Relaxed structures from a DFT study of S on Te's site in BiSbTe3 (P2/m)

They can include metastable forms and reference structures, such as a clean host or a free molecule. Learned potentials proposed many of the starting structures, and made any amorphous part.

A periodic cell (Bi10SSb10Te29), relaxed in r2SCAN+rVV10:
50
Lattice="-7.5259 8.6777 0.0044 5.0161 4.3389 10.3884 2.5098 8.6777 -10.3928" pbc="T T T"
Sb 1.397 10.87 -8.411
Bi -2.488 13.043 -8.334
Te 0.147 8.692 -6.702
Te 0.142 13.001 -6.692
Te -3.796 15.229 -6.621
Te -1.205 6.504 -3.77
Te -1.2 10.838 -3.763
Te -1.21 15.186 -3.765
Te 2.453 8.72 -3.704
Te -5.099 13.024 -3.692
Te 2.438 12.984 -3.727
Sb 1.244 6.511 -2.015
Bi -2.487 8.658 -2.034
Sb -6.291 10.84 -1.996
Sb 1.248 10.824 -1.995
Bi -2.485 13.008 -2.036
Bi 4.998 13.001 -2.026
Sb 1.251 15.153 -1.997
Bi -2.485 17.341 -2.004
Te -0.01 4.371 -0.036
Te -3.787 6.557 0.041
Te 0.009 8.672 -0.007
Te -3.751 10.848 -0.015
Te 3.767 10.838 0.015
Te 0.016 13.023 0.01
Te -3.778 15.132 0.046
Te 3.768 15.202 -0.002
Te 0.017 17.321 0.02
Te -0.005 21.679 -0.018
Bi 2.449 4.285 2.006
Sb -1.239 6.546 2.022
Bi 2.5 8.677 2.038
Bi -5.092 8.765 2.014
Sb -1.232 10.863 2.007
Sb 6.298 10.853 2.014
Bi 2.527 13.043 2.046
Sb -1.232 15.182 2
S 1.136 2.18 3.322
Te -2.44 8.696 3.69
Te 5.11 8.663 3.695
Te -2.453 12.973 3.691
Te 1.217 6.481 3.763
Te 1.222 10.854 3.763
Te 1.225 15.194 3.773
Te 3.788 6.504 6.628
Te -3.75 10.83 6.647
Te -0.096 8.682 6.689
Te -0.098 13.014 6.701
Bi 2.498 8.658 8.347
Sb -1.274 10.83 8.397

A periodic cell (Bi10SSb10Te29, charge +2), relaxed in r2SCAN+rVV10:
50
Lattice="-7.5259 8.6777 0.0044 5.0161 4.3389 10.3884 2.5098 8.6777 -10.3928" pbc="T T T"
Te -5.01 17.348 -10.376
Bi -2.489 12.983 -8.37
Sb 1.224 10.706 -8.04
Te -0.058 8.564 -6.641
Te 0.068 12.976 -6.638
Te -3.805 15.079 -6.626
S 3.318 10.333 -6.295
Te 2.654 9.123 -4.249
Te -1.217 6.496 -3.767
Te -1.216 10.884 -3.756
Te -1.161 15.19 -3.767
Te -5.132 12.952 -3.693
Te 2.461 13.127 -3.735
Bi -2.409 17.467 -2.264
Sb 1.282 10.989 -2.13
Sb 1.155 6.331 -2.022
Bi -2.459 8.714 -1.988
Sb -6.292 10.769 -2.007
Bi -2.53 12.998 -1.998
Bi 5.051 13.013 -2.009
Sb 1.26 15.209 -1.995
Te 0.071 4.475 -0.14
Te 0.036 12.951 -0.102
Te 0.003 8.675 0.04
Te -3.769 10.834 -0.003
Te 3.776 10.831 -0.023
Te -0.06 17.353 -0.023
Te 3.744 6.454 0.104
Te -3.801 6.613 0.121
Te 3.884 15.201 0.052
Sb -1.269 10.801 1.941
Sb 6.257 10.817 1.948
Bi 2.616 4.476 1.972
Sb -1.2 6.572 1.994
Bi 2.434 12.98 1.971
Bi -5.119 8.612 2.145
Bi 2.486 8.744 2.057
Sb -1.207 15.228 2.082
Te -2.42 8.674 3.682
Te 5.118 8.658 3.706
Te -2.418 13.012 3.695
Te 1.252 6.535 3.763
Te 1.184 10.871 3.763
Te 1.235 15.16 3.768
Te 3.788 6.511 6.614
Te -3.612 10.94 6.584
Te -0.091 8.709 6.699
Te -0.058 13.018 6.713
Bi 2.474 8.627 8.303
Sb -1.236 10.896 8.477

A periodic cell (Bi10SSb10Te29), relaxed in r2SCAN+rVV10:
50
Lattice="-7.5259 8.6777 0.0044 5.0161 4.3389 10.3884 2.5098 8.6777 -10.3928" pbc="T T T"
Sb 1.27 10.845 -8.389
Bi -2.512 13.029 -8.365
Te -3.729 15.302 -6.751
Te 0.088 8.659 -6.702
Te 3.757 10.836 -6.679
Te 0.102 13.001 -6.707
Te -1.277 6.607 -3.667
Te 2.41 8.692 -3.692
Te -1.243 10.85 -3.714
Te -5.102 13.031 -3.659
Te 2.426 13.03 -3.694
Te -1.275 15.06 -3.646
Sb 1.224 6.506 -1.993
Sb 1.241 10.832 -2.007
Bi 5.034 12.995 -2.041
Sb 1.232 15.15 -1.977
Bi -2.503 17.328 -2.032
Bi -2.557 8.765 -1.9
Sb -6.215 10.832 -1.927
Bi -2.576 12.895 -1.886
Te -0.012 4.336 -0.009
Te -3.764 6.482 -0.01
Te 3.772 6.527 0.006
Te 0.02 8.676 0.001
S -3.754 10.838 -0.018
Te 3.764 10.854 -0.006
Te 0.004 13.024 0.015
Te 3.77 15.171 -0.001
Te 0.003 17.358 -0.001
Bi 2.551 4.252 1.908
Bi -4.95 8.788 1.888
Sb -1.303 10.843 1.918
Sb -1.229 6.49 1.978
Bi 2.509 8.688 2.027
Sb 6.299 10.869 1.972
Bi 2.493 13.033 2.026
Sb -1.239 15.197 2.006
Te -2.417 8.659 3.65
Te 1.281 6.398 3.656
Te 5.121 8.693 3.688
Te 1.104 10.841 3.686
Te -2.433 12.983 3.655
Te 1.215 15.201 3.764
Te -3.719 10.825 6.622
Te 3.914 6.507 6.693
Te -0.1 8.657 6.696
Te -0.066 13.046 6.723
Bi 2.515 8.662 8.353
Sb -1.271 10.823 8.376
Te -2.509 13.009 10.373

A periodic cell (Bi10SSb10Te29, charge +2), relaxed in r2SCAN+rVV10:
50
Lattice="-7.5259 8.6777 0.0044 5.0161 4.3389 10.3884 2.5098 8.6777 -10.3928" pbc="T T T"
Te 2.517 8.689 -10.364
Sb 1.245 10.83 -8.392
Bi -2.505 13.02 -8.402
Te 0.043 8.584 -6.752
Te 0.078 13.006 -6.722
Te -3.8 15.188 -6.645
Te 3.584 10.744 -6.447
Te -1.087 10.725 -3.949
Te -1.043 15.249 -3.942
Te -1.248 6.51 -3.774
Te -5.112 13.023 -3.755
Te 2.436 8.599 -3.692
Te 2.463 13.02 -3.673
Bi -2.291 12.963 -2.395
Bi -2.409 17.262 -2.16
Bi -2.438 8.665 -2.129
Sb 1.268 6.444 -1.977
Sb 1.282 10.786 -2.008
Sb -6.301 10.888 -2.03
Bi 5.021 12.941 -1.956
Sb 1.292 15.185 -2.008
Te 0.03 13.013 -0.108
Te -3.751 6.58 0.015
Te -0.001 8.665 -0.031
Te 3.748 10.738 -0.012
Te -3.764 14.616 -0.002
Te 3.773 15.179 0.002
Te -0.019 17.297 -0.005
Te 0.004 4.328 0.101
S -3.674 12.138 0.051
Sb 6.243 10.826 1.914
Sb -1.353 10.99 1.9
Bi 2.51 12.999 1.935
Sb -1.285 6.556 2.011
Bi 2.379 8.628 2.107
Sb -1.19 15.162 2.073
Bi -5.098 8.697 2.166
Bi 2.304 4.32 2.39
Te 5.071 8.643 3.665
Te -2.429 8.747 3.673
Te 1.084 10.83 3.652
Te -2.419 12.994 3.783
Te 1.244 15.167 3.761
Te 1.084 6.591 3.947
Te 3.859 6.497 6.708
Te -3.731 10.803 6.66
Te -0.093 13.008 6.712
Te -0.032 8.746 6.757
Bi 2.519 8.697 8.457
Sb -1.234 10.847 8.463

A periodic cell (Bi10SSb10Te29), relaxed in r2SCAN+rVV10:
50
Lattice="-7.5259 8.6777 0.0044 5.0161 4.3389 10.3884 2.5098 8.6777 -10.3928" pbc="T T T"
Sb 1.284 10.814 -8.414
Bi -2.509 13.009 -8.37
Te 0.147 12.903 -6.767
Te 0.109 8.645 -6.725
Te -3.796 15.183 -6.667
Te 3.72 10.84 -6.647
Te -1.23 6.504 -3.756
Te -1.204 10.844 -3.767
Te -1.204 15.156 -3.765
Te 2.424 8.687 -3.7
Te -5.165 12.941 -3.588
Te 2.541 13.028 -3.635
Sb 1.226 6.472 -1.985
Bi -2.505 8.675 -2.032
Sb 1.276 10.844 -2.039
Bi -2.508 12.99 -2.032
Sb 1.276 15.196 -2.024
Bi -2.495 17.338 -2.046
Sb -6.36 10.735 -1.865
Bi 5.165 13.001 -1.927
Te -0.003 4.361 0.005
Te -3.752 6.51 0.009
Te 3.761 6.515 -0.006
Te -0.013 8.691 0.017
Te 3.769 10.838 -0.016
Te -3.765 10.86 0.012
Te -0.005 13.003 0.023
Te 3.757 15.18 0.005
Te 0.005 17.346 -0.007
Sb -1.233 6.53 1.95
Sb 6.33 10.898 1.897
Bi 2.49 4.37 2.038
Bi -5.058 8.689 1.977
Bi 2.499 8.708 2.021
Sb -1.245 10.884 1.978
Bi 2.49 13.027 2.035
Sb -1.227 15.19 1.955
Te -2.529 8.651 3.631
Te 5.175 8.786 3.576
Te -2.418 13.033 3.68
Te 1.212 15.19 3.749
Te 1.212 6.544 3.756
Te 1.198 10.85 3.765
Te 3.811 6.506 6.657
Te -3.69 10.856 6.666
Te -0.117 13.051 6.748
Te -0.145 8.752 6.754
Bi 2.482 8.667 8.34
Sb -1.343 10.975 8.54
S -2.467 12.97 10.153

A periodic cell (Bi10SSb10Te29, charge +2), relaxed in r2SCAN+rVV10:
50
Lattice="-7.5259 8.6777 0.0044 5.0161 4.3389 10.3884 2.5098 8.6777 -10.3928" pbc="T T T"
Bi -2.509 12.928 -8.363
Sb 1.276 10.789 -8.302
Te 0.136 12.875 -6.713
Te 0.065 8.624 -6.634
Te 3.741 10.834 -6.597
Te -3.726 15.165 -6.645
Te -5.047 13.299 -3.754
Te -1.138 15.142 -3.765
Te -1.221 19.392 -3.805
Te -1.296 6.577 -3.708
Te 2.407 8.73 -3.71
Te -1.224 10.828 -3.711
Te 2.605 12.952 -3.645
Bi -2.476 13.031 -2.055
Bi 5.301 13.01 -2.092
Sb 1.214 6.621 -1.988
Sb 1.301 10.839 -1.999
Sb -6.288 11.347 -1.965
Sb 1.299 15.029 -1.981
Bi -2.552 17.264 -2.01
Bi -2.557 8.707 -1.888
Te -0.048 4.426 0.026
Te 3.716 6.527 0.03
Te 3.835 10.877 -0.05
Te -3.82 10.955 0.019
Te 3.803 15.122 0.008
Te -0.026 17.24 -0.011
Te -3.792 6.475 0.05
Te -0.048 8.714 0.064
Te -0.034 12.993 0.061
Bi -5.028 8.697 1.95
Sb -1.288 6.58 1.978
Bi 2.484 8.753 2.011
Sb -1.28 10.93 2.033
Bi 2.484 13.01 2.04
Sb -1.256 15.117 2.012
Bi 2.421 4.381 2.086
Sb 6.327 10.869 2.063
Te 5.152 8.788 3.647
Te -2.567 8.666 3.661
Te -2.465 13.056 3.744
Te 1.181 6.602 3.751
Te 1.118 10.894 3.819
Te 1.17 15.121 3.812
Te 3.851 6.652 6.572
Te -0.091 8.412 6.583
Te -0.478 13.03 7.201
Bi 2.464 8.669 8.324
Sb -1.386 10.335 8.339
S -1.832 13.037 9.272

A periodic cell (Bi20SSb20Te59), relaxed in r2SCAN+rVV10:
100
Lattice="10.0357 4.3389 -10.3972 -2.5098 13.0166 10.3928 12.5419 4.3389 10.384" pbc="T T T"
S 11.171 6.511 -7.082
Te 7.642 4.355 -6.706
Te 6.348 6.509 -3.765
Te 13.846 6.514 -3.763
Te 9.985 4.363 -3.715
Te 9.987 8.65 -3.694
Bi 5.034 4.344 -2.046
Sb 8.781 6.5 -2
Sb 16.286 6.507 -2.008
Bi 12.557 8.679 -2.022
Sb 8.776 10.832 -2
Te 3.767 2.172 -0.026
Te 7.524 4.341 -0.008
Te 3.734 6.464 0.024
Te 11.29 6.513 0.003
Te 7.52 8.664 0.004
Te 15.065 8.689 0.01
Te 11.29 10.861 0.014
Te 7.531 13.003 -0.01
Te 11.264 15.236 0.028
Bi 2.444 4.275 2.002
Bi 10.019 4.34 2.026
Sb 6.267 6.493 1.996
Sb 13.818 6.518 1.992
Bi 2.492 8.66 2.039
Bi 10.02 8.679 2.036
Bi 17.579 8.691 2.029
Sb 6.283 10.841 1.989
Sb 13.82 10.859 1.993
Sb 21.459 10.851 1.973
Bi 10.019 13.037 2.037
Bi 17.582 13.016 2.033
Sb 6.284 15.188 2
Sb 13.801 15.209 2
Bi 9.968 17.426 2.004
Te 5.048 4.324 3.683
Te 5.084 8.675 3.69
Te 12.619 8.689 3.69
Te 5.089 13.021 3.688
Te 12.615 13.035 3.691
Te 20.187 13.012 3.679
Te 16.242 15.195 3.749
Te 12.578 17.387 3.679
Te 1.182 6.477 3.753
Te 8.704 6.512 3.758
Te 16.25 6.519 3.752
Te 8.708 10.859 3.759
Te 16.254 10.86 3.756
Te 8.706 15.23 3.753
Te 11.348 6.503 6.61
Te 3.832 10.836 6.632
Te 11.356 10.85 6.614
Te 3.836 15.186 6.615
Te 11.357 15.188 6.623
Te 18.881 15.162 6.624
Te 7.434 4.344 6.689
Te 3.828 6.517 6.653
Te -0.062 8.66 6.7
Te 7.439 8.675 6.69
Te 14.983 8.678 6.674
Te 7.457 13.02 6.686
Te 14.986 13.021 6.684
Te 14.976 17.354 6.692
Bi 10.025 4.343 8.341
Bi 10.029 8.682 8.336
Bi 2.525 13.018 8.346
Sb 6.268 6.517 8.42
Sb 13.783 6.508 8.364
Bi 2.526 8.68 8.379
Sb -1.263 10.835 8.392
Sb 6.264 10.86 8.399
Sb 13.786 10.852 8.375
Bi 10.049 13.022 8.353
Bi 17.572 13.015 8.358
Sb 6.268 15.199 8.377
Sb 13.781 15.183 8.394
Bi 10.046 17.361 8.361
Bi 17.57 17.351 8.358
Te 8.808 6.515 10.389
Te 5.03 8.699 10.409
Te 12.534 8.688 10.354
Te 8.782 10.85 10.384
Te 5.021 13.031 10.381
Te 12.545 13.017 10.38
Te 8.779 15.189 10.387
Te 16.297 15.169 10.39
Te 12.546 17.358 10.388
Te 16.301 19.525 10.377
Sb 11.301 10.852 12.388
Bi 7.512 13.019 12.417
Sb 3.764 15.193 12.391
Sb 11.302 15.19 12.379
Bi 15.04 17.353 12.416
Te 10.104 13.02 14.079
Te 6.194 15.193 14.148
Te 13.728 15.188 14.147
Te 10.105 17.359 14.077
Te 8.843 15.17 17.015
Te 12.468 17.341 17.067
Te 10.027 17.344 20.748

A periodic cell (Bi10SSb10Te29), relaxed in HSE06:
50
Lattice="-7.5259 8.6777 0.0044 5.0161 4.3389 10.3884 2.5098 8.6777 -10.3928" pbc="T T T"
Sb 1.397 10.875 -8.41
Bi -2.488 13.041 -8.349
Te 0.149 8.682 -6.738
Te 0.14 13.012 -6.723
Te -3.806 15.216 -6.664
Te -1.199 6.501 -3.732
Te 2.435 8.699 -3.657
Te -1.193 10.836 -3.724
Te -5.101 13.02 -3.663
Te 2.425 13.002 -3.681
Te -1.199 15.184 -3.722
Sb 1.24 6.497 -2.005
Bi -2.487 8.655 -2.022
Sb -6.287 10.837 -1.989
Sb 1.254 10.818 -1.994
Bi -2.484 13.005 -2.024
Bi 4.992 12.998 -2.016
Sb 1.251 15.157 -1.98
Bi -2.483 17.338 -1.997
Te -0.009 4.367 -0.033
Te -3.795 6.562 0.044
Te 0.009 8.672 -0.012
Te -3.754 10.847 -0.015
Te 3.766 10.839 0.011
Te 0.017 13.026 0.01
Te -3.78 15.131 0.05
Te 3.765 15.203 -0.007
Te 0.016 17.317 0.018
Bi 2.458 4.302 1.986
Sb -1.242 6.552 2.017
Bi 2.501 8.683 2.025
Bi -5.092 8.754 1.991
Sb -1.235 10.868 2.008
Sb 6.296 10.857 2.009
Bi 2.527 13.048 2.03
Sb -1.23 15.191 1.992
S 1.132 2.184 3.258
Te 1.205 6.494 3.721
Te -2.432 8.692 3.657
Te 5.113 8.667 3.662
Te 1.215 10.858 3.723
Te -2.443 12.978 3.659
Te 1.218 15.192 3.733
Te 3.792 6.504 6.67
Te -0.099 8.683 6.721
Te -3.723 10.823 6.704
Te -0.106 13.012 6.735
Bi 2.498 8.654 8.357
Sb -1.261 10.826 8.405
Te -2.513 13.002 10.375

A periodic cell (Bi10SSb10Te29, charge +2), relaxed in HSE06:
50
Lattice="-7.5259 8.6777 0.0044 5.0161 4.3389 10.3884 2.5098 8.6777 -10.3928" pbc="T T T"
Bi -2.488 12.966 -8.366
Sb 1.211 10.703 -7.97
Te -0.069 8.547 -6.653
Te -3.813 15.077 -6.678
Te 0.039 12.953 -6.635
S 3.288 10.338 -6.288
Te 2.652 9.158 -4.274
Te -1.235 6.483 -3.747
Te -1.215 10.887 -3.719
Te -5.133 12.931 -3.681
Te 2.445 13.146 -3.696
Te -1.144 15.195 -3.735
Bi -2.386 17.477 -2.275
Sb 1.275 11.028 -2.132
Sb 1.129 6.28 -2.038
Bi -2.463 8.717 -1.975
Sb -6.285 10.763 -2.014
Bi -2.531 12.991 -1.986
Bi 5.051 13.016 -1.974
Sb 1.264 15.227 -2
Te 0.069 4.476 -0.155
Te 0.034 12.937 -0.111
Te -3.758 10.844 -0.013
Te 3.776 10.832 -0.018
Te 3.887 15.194 0.047
Te -0.075 17.369 -0.024
Te 0.01 21.672 -0.005
Te 3.736 6.452 0.112
Te -3.8 6.616 0.13
Te -0.023 8.664 0.077
Sb -1.258 10.805 1.938
Sb 6.258 10.811 1.911
Bi 2.639 4.51 1.971
Sb -1.177 6.605 1.985
Bi 2.443 12.986 1.957
Bi -5.081 8.557 2.09
Bi 2.497 8.751 2.052
Sb -1.217 15.235 2.09
Te 1.25 6.556 3.735
Te -2.406 8.674 3.651
Te 5.122 8.662 3.676
Te 1.19 10.877 3.731
Te -2.406 13.034 3.681
Te 1.218 15.161 3.739
Te 3.792 6.492 6.639
Te -3.585 10.953 6.629
Te -0.092 8.695 6.719
Te -0.068 13.013 6.739
Bi 2.479 8.596 8.288
Sb -1.242 10.905 8.498

A periodic cell (Bi10SSb10Te29), relaxed in DD-RSH-CAM:
50
Lattice="-7.5259 8.6777 0.0044 5.0161 4.3389 10.3884 2.5098 8.6777 -10.3928" pbc="T T T"
Sb 1.39 10.875 -8.403
Bi -2.486 13.041 -8.336
Te 0.147 8.679 -6.721
Te 0.134 13.007 -6.701
Te -3.792 15.212 -6.64
Te -1.206 6.501 -3.76
Te 2.435 8.702 -3.672
Te -1.203 10.838 -3.748
Te -5.099 13.025 -3.686
Te 2.427 13.009 -3.696
Te -1.208 15.186 -3.748
Sb 1.241 6.5 -2.015
Bi -2.492 8.653 -2.036
Sb -6.289 10.842 -1.999
Sb 1.254 10.824 -2.004
Bi -2.488 13.008 -2.037
Bi 4.991 12.999 -2.03
Sb 1.251 15.16 -1.993
Bi -2.488 17.335 -2.01
Te -0.008 4.37 -0.035
Te -3.798 6.558 0.042
Te 0.01 8.674 -0.011
Te -3.753 10.848 -0.015
Te 3.767 10.837 0.014
Te 0.02 13.023 0.01
Te -3.779 15.133 0.049
Te 3.767 15.207 -0.003
Te 0.019 17.316 0.017
Bi 2.46 4.302 2.002
Sb -1.243 6.547 2.022
Bi 2.505 8.679 2.038
Bi -5.086 8.754 2.01
Sb -1.234 10.865 2.013
Sb 6.301 10.851 2.015
Bi 2.529 13.048 2.046
Sb -1.231 15.187 2.001
S 1.139 2.184 3.27
Te 1.214 6.493 3.748
Te -2.433 8.688 3.678
Te 5.113 8.663 3.685
Te 1.225 10.854 3.749
Te -2.444 12.975 3.681
Te 1.225 15.194 3.761
Te 3.78 6.506 6.648
Te -0.097 8.683 6.698
Te -3.728 10.823 6.689
Te -0.105 13.018 6.714
Bi 2.494 8.66 8.346
Sb -1.261 10.826 8.396
Te -2.514 13.002 10.374

A periodic cell (Bi10SSb10Te29, charge +2), relaxed in DD-RSH-CAM with forces of up to 0.13 eV/Å left:
50
Lattice="-7.5259 8.6777 0.0044 5.0161 4.3389 10.3884 2.5098 8.6777 -10.3928" pbc="T T T"
Bi -2.49 12.989 -8.364
Sb 1.219 10.709 -8.017
Te -0.042 8.551 -6.636
Te 0.049 12.977 -6.63
Te -3.808 15.08 -6.639
S 3.306 10.316 -6.311
Te 2.642 9.129 -4.268
Te -1.222 6.505 -3.779
Te -1.217 10.884 -3.752
Te -1.157 15.175 -3.765
Te -5.123 12.952 -3.71
Te 2.45 13.143 -3.717
Bi -2.399 17.466 -2.276
Sb 1.281 10.992 -2.137
Sb 1.145 6.31 -2.028
Bi -2.466 8.712 -1.995
Sb -6.29 10.776 -2.018
Bi -2.532 12.992 -2.003
Bi 5.047 13.011 -2.01
Sb 1.258 15.215 -1.998
Te 0.069 4.479 -0.133
Te 0.034 12.948 -0.1
Te -0.002 8.678 0.046
Te -3.762 10.837 -0.005
Te 3.776 10.827 -0.017
Te -0.059 17.353 -0.02
Te 0.009 21.678 0.003
Te 3.734 6.445 0.104
Te -3.812 6.622 0.122
Te 3.891 15.206 0.055
Sb 6.262 10.812 1.947
Bi 2.628 4.497 1.976
Sb -1.197 6.579 1.996
Sb -1.263 10.804 1.952
Bi 2.439 12.987 1.98
Bi -5.106 8.597 2.137
Bi 2.491 8.74 2.065
Sb -1.217 15.23 2.09
Te -2.413 8.669 3.672
Te 5.12 8.662 3.709
Te -2.409 13.005 3.704
Te 1.251 6.545 3.764
Te 1.195 10.873 3.76
Te 1.23 15.168 3.771
Te 3.78 6.506 6.615
Te -3.592 10.95 6.606
Te -0.088 8.711 6.698
Te -0.076 13.014 6.711
Bi 2.478 8.626 8.292
Sb -1.232 10.89 8.477
